DFT results

- m-zirconium dioxide, substitutional Sr on the Zr site neighboring a vacant O site, charge -1, spin 1/2, on the O site with 3 Zr at a mean 2.09 Å, about C1 symmetry, nucleus: Zr with 6 O at 2.07 to 2.18 Å, with the most spin: DD-PBE0 on HSE06 geometries (remark: hardly checked against measurements for such a metal; the orbital term is left out, and may be large; the isotropic part lacks core polarization) axial hyperfine parameter b of ⁹¹Zr (defined by A∥ = a + 2b) -15.0 MHz